We ran GGA-PBEsol on Cd6HfO8 (Fm-3m) (remark: without LO-TO splitting) and found that its highest phonon wavenumber at q = 0 (without LO–TO splitting) is 582 cm^-1.

We ran r²SCAN on cubic CsCdCl₃ (+1.5% biaxial strain in the (001) plane) and found that its frequency of the lowest Γ-point optical mode (negative values denote imaginary frequencies) is 49.93 cm^-1.